Computed values

According to transition-state theory on r2SCAN+rVV10, the reaction O-[C3H7Cl2Si]* + HfCl4 → O-HfCl3* + [C3H7Cl2Si]Cl* at a full inhibitor layer of trichloro(propyl)silane (bound by Si(nPr)Cl3 + H* → SiC3H7Cl2* + HCl; 2.5 per nm²), less one molecule per cell, on OH-terminated amorphous HfO2 (6.7 OH nm⁻²) (in-plane cell area 1.19 nm², pressure of the gas 10 Pa) (remark: not checked against measurements; an unconfirmed saddle; one patch of a glass that a learned potential made; the product can fall back, so it assumes a further step that takes 1 s; with estimated vibrations) has a log10 of the net rate per site in s⁻¹, ignoring competing reactions (150 °C) of -16.3, a log10 of the net rate per site in s⁻¹, ignoring competing reactions (250 °C) of -13.1 and a log10 of the net rate per site in s⁻¹, ignoring competing reactions (350 °C) of -11.1.